Task: estimate the HSE result for Ga$_5$In$_3$O$_9$N$_2$ in P3m1.
Answer: total magnetic moment per atom 0.0 μ_B/atom

Task: estimate the r²SCAN result for Nb$_2$Hf$_4$KN$_9$ in C2.
Answer: total magnetic moment per atom 0.0 μ_B/atom

Task: estimate the r²SCAN result for Zr$_5$U$_4$C$_9$ in P$\bar{3}$m1.
Answer: total magnetic moment per atom 0.0 μ_B/atom

Q: What does r²SCAN give for Ga$_{16}$Co$_7$Sc in C2/m?
A: The total magnetic moment per atom is 0.0 μ_B/atom.

Q: What does r²SCAN give for C14 Al$_2$Zr?
A: The total magnetic moment per atom is 0.0 μ_B/atom.

Task: estimate the r²SCAN result for NbHf$_2$ScC$_3$N in R3m.
Answer: total magnetic moment per atom 0.0 μ_B/atom

Task: estimate the r²SCAN result for CrSi$_{11}$O$_{25}$ in P1.
Answer: total magnetic moment per atom 0.0 μ_B/atom

Q: What does GGA-PBEsol give for AgAlO2 in P63/mmc?
A: The total magnetic moment per atom is 0.0 μ_B/atom.

Task: estimate the r²SCAN result for HfY$_{16}$N$_{19}$ in P4mm.
Answer: total magnetic moment per atom 0.0 μ_B/atom

Q: What does r²SCAN give for Sr3PtHf2O9 in Cmcm?
A: The total magnetic moment per atom is 0.0 μ_B/atom.

Task: estimate the r²SCAN result for Zn$_4$La$_8$CsSi$_3$AsO$_9$ in P2$_1$/m.
Answer: total magnetic moment per atom 0.0 μ_B/atom

Q: What does r²SCAN give for AlMo$_2$W in Fm$\bar{3}$m?
A: The total magnetic moment per atom is 0.0 μ_B/atom.

Q: What does r2SCAN+rVV10 give for W$_2$In$_2$N$_3$ in P$\bar{6}$m2?
A: The total magnetic moment per atom is 0.0 μ_B/atom.

Task: estimate the r²SCAN result for AlGaAs$_2$ in Pna2$_1$.
Answer: total magnetic moment per atom 0.0 μ_B/atom

Task: estimate the r2SCAN+rVV10 result for Na5TaWSe8 in P-4.
Answer: total magnetic moment per atom 0.0 μ_B/atom

Q: What does r²SCAN give for ZrAlCuSiN$_4$ in Pc?
A: The total magnetic moment per atom is 0.0 μ_B/atom.

Task: estimate the r²SCAN result for Ti$_9$O$_{17}$ in Cm (remark: the magnetic order is undecided).
Answer: total magnetic moment per atom 0.0 μ_B/atom

Q: What does r2SCAN+rVV10 give for Rb2AgBiSe4 in Fddd?
A: The total magnetic moment per atom is 0.0 μ_B/atom.

Q: What does r2SCAN+U give for FeCaO$_4$ in I4$_1$/amd?
A: The total magnetic moment per atom is 0.0 μ_B/atom.

Q: What does r²SCAN give for Al3RhO6 in R3?
A: The total magnetic moment per atom is 0.0 μ_B/atom.

Q: What does r2SCAN+rVV10 give for Y$_2$GeTe$_4$ in R$\bar{3}$m?
A: The total magnetic moment per atom is 0.0 μ_B/atom.

Q: What does GGA-PBEsol give for Co3Ge2 in Pnma?
A: The total magnetic moment per atom is 0.0 μ_B/atom.

Task: estimate the r2SCAN+rVV10 result for ZrHfSe$_4$ in C2/c.
Answer: total magnetic moment per atom 0.0 μ_B/atom

Q: What does r2SCAN+rVV10 give for YHI$_2$ in P6$_3$/mmc?
A: The total magnetic moment per atom is 0.0 μ_B/atom.